Simulation summary

Within HSE06, C7Si9 (R3m) is found to have a density of states within about 0.4 eV of the Fermi level of 0.181 states/eV per atom.
Within BEEF-vdW, CaGa2 (P63/mmc) is found to have a density of states within about 0.4 eV of the Fermi level of 0.177 states/eV per atom.
Within rVV10, ordered TiS0.4Se1.2Te0.4 (P3m1) (+2% biaxial strain in the (0001) plane) is found to have a density of states within about 0.4 eV of the Fermi level of 0.520 states/eV per atom, an energy relative to the unstrained cell of 6.728 meV/atom and a mean in-plane stress, positive in tension of 2.175 GPa.
Cu2HfSc3 (P4/mmm) was studied in PBEsol, where its density of states within about 0.4 eV of the Fermi level equals 0.995 states/eV per atom.
Al6Ni3Rh (Amm2) was studied in PBEsol, where its density of states within about 0.4 eV of the Fermi level equals 0.350 states/eV per atom, its shear modulus (Hill average) equals 58.30 GPa, its Young's modulus (Hill average) equals 155.6 GPa, its highest zone-centre vibration of the computed cell equals 396.6 cm⁻¹, its energy of mixing from Ni2Al3 and Rh2Al3 in the I4/mmm structure equals 9.678 meV/atom and its Poisson's ratio (Hill average) equals 0.334.
Within HSE06, Ba4Mg2AgAuSn4 (Imm2) is found to have a density of states within about 0.4 eV of the Fermi level of 0.666 states/eV per atom.
Pt3Se8Sn (C2/m) was studied in LDA, where its density of states within about 0.4 eV of the Fermi level equals 0.171 states/eV per atom.
Within HSE06, CoMnNi10 (C2/m) is found to have a density of states within about 0.4 eV of the Fermi level of 0.334 states/eV per atom, a spin polarisation near the Fermi level of -38.78 % and a largest spin moment on one atom of 3.962 μB.